Calculated properties

## C₄HfTi₂W (R3m, rhombohedral)
HSE03 results
density of states within about 0.2 eV of the Fermi level: 0.177 states/eV per atom

## Cd3HgSeTe3 (R3m)
GGA-PBEsol results
elastic constant C44: 12.13 GPa
Poisson's ratio (Hill average): 0.353
longitudinal speed of sound in a polycrystal: 3.126 km/s
transverse speed of sound in a polycrystal: 1.489 km/s
elastic Debye temperature: 155.8 K

## F₆IK (R3̄, rhombohedral)
HSE results
calculated band gap: 5.11 eV

## CaCdZn2S4 (Amm2)
r²SCAN results
lowest optical phonon at the zone centre (negative if imaginary): 48.52 cm⁻¹
mean electronic relative permittivity: 5.015
long-wavelength refractive index (mean over directions): 2.239

## Hf2Cr3Mn (R-3m), +3.6% uniaxial strain along [11-20]
r²SCAN results
mean transverse strain: -1.125 %

## Ge₂P₆SiZn₃ (C2, monoclinic)
vdW-DF-C09 results
remark: doubtful: it includes the strain energy of another functional's geometry
formation energy: -0.18 eV per atom

## Ge₂PdZr (P4/nmm, tetragonal)
GGA-PBEsol results
phonon-limited resistivity at 300 K: 32.7 μΩ cm

## CuAgGaBO4 (I-4)
MACE-MPA-0 (machine-learned potential) results
formation energy: -1.43 eV per atom